DFT results

Within HSE06, Ge substituting for Si in BeSiSb2 (I-42d) (25% Ge) is found to have a unit-cell edge length a of 5.810 Å, a lattice constant c of 11.63 Å, a mean dopant-site bond length (CN = 4) of 2.634 Å and an atomic volume change ΔΩ/Ω_0 of 0.820 %.
Within r²SCAN, a substitutional Mn impurity at the vanadium site in NbVW2 intermetallic (F-43m) (1/8 substitution) is found to have a unit-cell edge length a of 6.299 Å, a mean dopant-site bond length (CN = 8) of 2.706 Å and an atomic volume change ΔΩ/Ω_0 of -0.482 %.
A substitutional Li impurity at the Pd site in Y2Pd2In intermetallic (P4/mbm) (1/12 substitution) was studied in r²SCAN, where its unit-cell edge length a equals 7.750 Å, its lattice constant c equals 3.681 Å, its mean dopant-site bond length (CN = 9) equals 2.991 Å and its atomic volume change ΔΩ/Ω_0 equals 0.595 %.
A substitutional Cd impurity at the Fe site in lithium lanthanum iron oxide LiLa2FeO6 (R-3) (1/4 substitution) was studied in r²SCAN (remark: not the ground state), where its unit-cell edge length a equals 5.525 Å, its lattice constant c equals 13.17 Å and its atomic volume change ΔΩ/Ω_0 equals 3.503 %.
Within r²SCAN, In2BSb3 (I-4m2) is found to have a unit-cell edge length a of 4.268 Å, a lattice constant c of 19.08 Å, a calculated density of 5.789 g/cm3, an average nearest-neighbor distance of 2.611 Å and a shortest interatomic distance d_min of 2.451 Å.
Within r²SCAN, a substitutional Ag impurity at the Ru site (site 1 of 9) in Ru9Ir7 intermetallic (P3m1) (3.7% Ag-doped) is found to have a unit-cell edge length a of 2.718 Å, a lattice constant c of 34.70 Å, a mean dopant-site bond length (CN = 12) of 2.717 Å and an atomic volume change ΔΩ/Ω_0 of 0.448 %.
Within r²SCAN, In5Al3P5As3 (P3m1) is found to have a unit-cell edge length a of 4.099 Å and a lattice constant c of 27.06 Å.
Within PBEsol, a substitutional Ti impurity at the vanadium site in Cu3Au-type VPt3 (1/8 substitution) is found to have a unit-cell edge length a of 3.874 Å, a mean dopant-site bond length (CN = 12) of 2.744 Å and an atomic volume change ΔΩ/Ω_0 of 0.322 %.
Within r²SCAN, a substitutional P impurity at the O site (site 4 of 4) in Sn3GeO8 (Pmmm) (1/16 substitution) is found to have a unit-cell edge length a of 3.211 Å, a cell parameter along the b axis of 6.537 Å, a lattice constant c of 7.161 Å, a mean dopant-site bond length (CN = 3) of 2.172 Å and an atomic volume change ΔΩ/Ω_0 of 9.141 %.
A substitutional Mg impurity at the Ag site in PtAg3 intermetallic (Pm-3m) (1/24 substitution) was studied in r²SCAN, where its unit-cell edge length a equals 4.049 Å, its mean dopant-site bond length (CN = 12) equals 2.849 Å and its atomic volume change ΔΩ/Ω_0 equals -0.165 %.
A substitutional Ni impurity at the Co site (6-fold site) in CaCu5-type YCo5 (10% Ni-doped) was studied in PBEsol, where its unit-cell edge length a equals 4.822 Å, its lattice constant c equals 3.897 Å, its mean dopant-site bond length (CN = 6) equals 2.395 Å and its atomic volume change ΔΩ/Ω_0 equals -0.146 %.
Within r²SCAN, V substituting for In in corundum-type In2O3 (R-3c) (1 in 16) is found to have a unit-cell edge length a of 5.483 Å, a lattice constant c of 14.50 Å, a mean dopant-site bond length (CN = 6) of 2.064 Å and an atomic volume change ΔΩ/Ω_0 of -1.268 %.